Computed values

With DD-PBE0 on HSE06 geometries, we obtain for a gold atom occupying a silicon lattice site (Au_Si) in 4H-silicon carbide (4H polytype, charge +1, spin 1, on the hexagonal site of Si, about Cs symmetry, nucleus: Si with 4 C at 1.86 to 1.89 Å, 3.78 Å from the atom with the most spin, mean of 2 alike) (remark: the ground state is unsure) a N↑ − N↓ in the atom's Voronoi cell of 0.012 electrons.